crystal; space group; method; result
Ta2OsAl3; P6_3/mmc, no. 194; DFT-r2SCAN; magnetization M 0.0 μB per atom
Sr7Cu16FeO24; Cm, no. 8; r2SCAN+U, with HSE06's ε∞; ε(0) 10